First-principles data

| Formula | Space group | Case | Theory | Remark | Result | observed |
|---|---|---|---|---|---|---|
| Si2S3O | No. 5 | under biaxial strain of +1% in the (010) plane | HSE06+BSE | - | binding energy of the lowest direct exciton 0.540 eV; refractive index at 589 nm with excitons 2.279 | - |
| YOF | F-43m | on the lattice of LaOF | HSE06+BSE | - | binding energy of the lowest direct exciton 0.962 eV; energy of the lowest bright exciton 5.491 eV; refractive index at 589 nm with excitons 1.988 | unstrained YOF (orthorhombic): refractive index = 1.76 (at 589 nm) |
| hafnium oxide (HfO2) | No. 31 | +3.38% [100]/[010] shear strain | G0W0+BSE | - | binding energy of the lowest direct exciton 0.572 eV; refractive index at 589 nm with excitons 2.208 | unstrained HfO2 (phase not stated): refractive index = 1.95 (infrared) |
| Al4ZrSiO10 | No. 38 | - | HSE06+BSE | - | binding energy of the lowest direct exciton 0.960 eV; energy of the lowest bright exciton 5.440 eV; refractive index at 589 nm with excitons 1.875 | - |
| Ag3TaSSe3 | R3m | -2.25% biaxial strain in the (0001) plane | HSE06+BSE | - | binding energy of the lowest direct exciton 0.587 eV; energy of the lowest bright exciton 2.519 eV | - |
| BaPbBO3Br | No. 143 | +2.4% biaxial strain in (0001), no Poisson relaxation | HSE06+BSE | - | binding energy of the lowest direct exciton 1.080 eV; energy of the lowest bright exciton 4.293 eV; refractive index at 589 nm with excitons 1.977 | - |
| Sr2ZnO2Cl2 | No. 12 | - | HSE06+BSE | - | binding energy of the lowest direct exciton 0.884 eV; refractive index at 589 nm with excitons 1.969 | - |
| rubidium sodium calcium hydride (RbNaCaH4) | No. 107 | - | G0W0+BSE | - | binding energy of the lowest direct exciton 1.216 eV; energy of the lowest bright exciton 4.858 eV; refractive index at 589 nm with excitons 1.737 | - |
| hexagonal La2O3 | No. 164 | uniaxial strain ∥ [11-20]: -1.5% | HSE06+BSE | doubtful | binding energy of the lowest direct exciton 0.492 eV; refractive index at 589 nm with excitons 2.195 | unstrained La2O3 (P-3m1): refractive index = 2.03 (at 589 nm) |
| Ca2LaTaO6 | R-3 | -1.6% biaxial strain in the (0001) plane | HSE06+BSE | doubtful | binding energy of the lowest direct exciton 1.075 eV; energy of the lowest bright exciton 4.818 eV; refractive index at 589 nm with excitons 2.150 | - |
| low quartz (SiO2) | - | uniaxial [0001] strain of +1.5%, laterally clamped | HSE06+BSE | - | binding energy of the lowest direct exciton 1.163 eV; refractive index at 589 nm with excitons 1.596 | unstrained SiO2 (quartz, P3121): refractive index = 1.543 (single crystal, at 755 nm); unstrained SiO2 (α-quartz, P3121): exciton binding energy = 0.6 eV (single crystal, approximate, absorption edge minus first exciton peak) |
| alpha-TeO2 | No. 92 | - | HSE06+BSE | - | binding energy of the lowest direct exciton 0.418 eV; refractive index at 589 nm with excitons 2.521 | refractive index = 2.26 (at 633 nm) |
| NaScTiPbO6 | No. 146 | - | HSE06+BSE | - | binding energy of the lowest direct exciton 0.523 eV; energy of the lowest bright exciton 3.222 eV; refractive index at 589 nm with excitons 2.449 | - |
| KAg2SbCl6 | No. 148 | - | HSE06+BSE | - | binding energy of the lowest direct exciton 1.001 eV; energy of the lowest bright exciton 3.208 eV; refractive index at 589 nm with excitons 2.102 | - |
| SiS2 | No. 154 | - | HSE06+BSE | - | binding energy of the lowest direct exciton 0.342 eV; refractive index at 589 nm with excitons 2.538 | - |
| K2HSBr | No. 11 | - | HSE06+BSE | - | binding energy of the lowest direct exciton 1.000 eV; energy of the lowest bright exciton 3.546 eV; refractive index at 589 nm with excitons 1.867 | - |